DFT results

Compound, Symmetry, Case, Method, Result
GaTiAsO6, No. 102, -, r2SCAN+rVV10, density ρ 5.47 g/cc; ΔE vs. competing phases 10 meV per atom; crystal binding energy relative to isolated atoms 5.38 eV/atom
Ge2MoS7, No. 3, -, DFT-r2SCAN, average volume per atom 24.1 Å3/atom
rhenium dinitride, No. 14, -, DFT-HSE06, calculated minimum direct band gap 0.77 eV
Ba4ZrTi3(BO3)8, No. 167, -, r2SCAN+rVV10, E_form -3.12 eV/atom
(2 1 0) Ti4MnAl3 surface, No. 123, -, DFT-r2SCAN, surface energy 2.02 J m-2
TeSeO, P-1, -, r2SCAN+rVV10, density ρ 5.44 g/cc; crystal binding energy relative to isolated atoms 3.23 eV/atom
HfIrSiTe6, No. 149, -, r2SCAN+rVV10, magnetic moment per atom 0.00 Bohr magnetons per atom
Mg3Ge2O5(OH)4, P31m, -, HSE06+D3, magnetic moment per atom 0.00 Bohr magnetons per atom
PaN2, Fm-3m, -, DFT-r2SCAN, maximum local magnetic moment 0.34 μ_B; μ_0M_s 0.21 T; absolute value of the spin polarization at E_F 2 %; ferromagnetic stabilization energy relative to the lowest competing magnetic order 4 meV per magnetic atom
Sr2BiFeO6, P21/c, start: r²SCAN, DFT (r2SCAN), band gap of the r2SCAN starting point for G0W0 0.58 eV
Ba2SnMo2N4, No. 26, -, DFT-r2SCAN, calculated VBM–CBM gap 0.00 eV
Ti3Cr3GeSiSb, P-6, "double counting: fixed, bands: pbesol, kelvin: 600", "PBEsol+DMFT at 600 K with a fixed double counting, paramagnetic", gap in the paramagnetic DMFT spectral function 0.0 eV; DMFT quasiparticle mass enhancement m*/m_b 2.76; γ per formula unit (DMFT) 102.7 mJ/(mol K²); DMFT persistent local moment 1.72 μ_B; instantaneous on-site magnetic moment m_inst (DMFT) 2.63 μ_B
Fe2Ga2Te5, No. 59, -, r2SCAN+rVV10, magnetic moment per atom 0.00 Bohr magnetons per atom
Fe3O2F5, No. 14, -, r2SCAN+U, shear elastic modulus 37 GPa; tensile modulus 99 GPa
Co2Sb2Se5, No. 11, -, r2SCAN+rVV10, E_form -0.23 eV/atom
YRu3P4, No. 2, -, r2SCAN+rVV10, E_form -0.91 eV/atom